BLi in Fd-3m, No. 227 by r2SCAN => volume 7.0 Å³/atom